Simulation summary

According to HSE06 + Boltzmann transport with a constant mean free path, CaCd₂ (P6₃/mmc, hexagonal) (relaxed using the r2SCAN functional) (remark: not checked against measurements) has an orbital MR (B ⊥ I, Bλ = 100 T nm, three-axis average) of 4.5 %, an orbital MR (B ⊥ I, Bλ = 1000 T nm, three-axis average) of 84 %, a longitudinal orbital magnetoresistance Δρ/ρ at Bℓ = 100 T nm, averaged over three axes of 1.8 % and a longitudinal orbital magnetoresistance Δρ/ρ at Bℓ = 1000 T nm, averaged over three axes of 23 %. At the r²SCAN + Boltzmann transport with a constant mean free path level, Hf₃Ir₅B₂ (P4/mbm, tetragonal) (relaxed using the r2SCAN functional) (remark: not checked against measurements) shows an orbital MR (B ⊥ I, Bλ = 100 T nm, three-axis average) of 0.98 %, an orbital MR (B ⊥ I, Bλ = 1000 T nm, three-axis average) of 66 %, a longitudinal orbital magnetoresistance Δρ/ρ at Bℓ = 100 T nm, averaged over three axes of 0.42 % and a longitudinal orbital magnetoresistance Δρ/ρ at Bℓ = 1000 T nm, averaged over three axes of 15 %.